Computed values

- C2MoPr2 (No. 136): r2SCAN meta-GGA (remark: 4f moments left out) magnetic moment 0.00 μB/atom
- (110) beta′-AgZn surface (No. 221): RPBE (remark: relaxed again to a volume 8% larger than its try's) adsorption energy of OH by RPBE 0.17 eV, adsorption energy of Cl by RPBE -0.58 eV, adsorption energy of Cl less that of OH by RPBE -0.743 eV
- SbSiTe3 (R-3): r2SCAN meta-GGA volume 34.2 Å³/atom
- Mg4O5Zn (No. 12): r2SCAN meta-GGA (remark: no self-trapped carrier was found) electron self-trapping energy 0.00 eV